Calculated properties

crystal; symmetry; case; method; result
Th₂Co₂In; P4/mbm, tetragonal; -; DFT-PBEsol; bulk modulus B0 114 GPa
Ag₃₇Bi₂; P3̄, trigonal; -; DFT-r2SCAN; "ρ 10.47 g/cc; cohesive energy (E_coh) 2.81 eV per atom; electronic DOS g(EF) 0.26 per eV per atom"
Ta₁₇Zn₅; P2/m, monoclinic; -; DFT-r2SCAN; formation enthalpy 0.0 eV per atom
Al₄Zr₁₂N₉; P6̄2m, hexagonal; -; DFT-r2SCAN; average volume per atom 14 Å³ per atom
Sr3As2O6; R3c; -; DFT-r2SCAN; average volume per atom 16 Å³ per atom
TaNi₁₂Ge₃; P4/mmm, tetragonal; -; DFT-PBEsol; "ρ 10.23 g/cc; energy relative to competing phases 1 meV atom⁻¹; electronic DOS g(EF) 0.27 per eV per atom"
Be4Se3S; Pmn21; As on Se's site; the study of a defect (r²SCAN, against HSE06's band edges, with one trapped carrier's self-interaction removed); defect formation energy E_f (EF at midgap, most favorable chemical potentials) 0.21 eV
Lu₂Y₂Zr₃N₈; P4₁2₁2, tetragonal; -; DFT-HSE06; average volume per atom 14 Å³ per atom
Zr₃Ni₂Si₃; Pnma, orthorhombic; -; DFT-r2SCAN; "modulus of rigidity 73 GPa; Young's modulus (Y) 187 GPa"
TcSi; Pm3̄m, cubic; (210) surface plane; DFT-r2SCAN; work function φ 4.6 eV
Bi₂O(SeO₃)(SeO₄); P2₁/c, monoclinic; -; HSE06+D3; "theoretical Eg^dir 4.32 eV; theoretical band gap with SOC 3.49 eV; ρ 6.86 g/cc; energy relative to competing phases 65 meV atom⁻¹"
Ca6CoCr5O24; I-4m2; -; r²SCAN+U; "modulus of rigidity 29 GPa; Young's modulus (Y) 78 GPa"